Calculated properties

Ti3Sn2V(PO4)6 (space group R3) was studied in r2SCAN+U, where its 3d orbital population per Ti atom (occupied states) equals 1.9, its DOS-weighted average of E − E_VBM over occupied Ti 3d states equals -5.63 eV, its 5s orbital population per Sn atom (occupied states) equals 1.8, its DOS-weighted average of E − E_VBM over occupied Sn 5s states equals -5.27 eV, its 5p orbital population per Sn atom (occupied states) equals 0.9 and its DOS-weighted average of E − E_VBM over occupied Sn 5p states equals -5.27 eV.

Within r2SCAN+rVV10, C8H10N8O2 (space group P21/c) is found to have a calculated min. direct gap of 3.18 eV.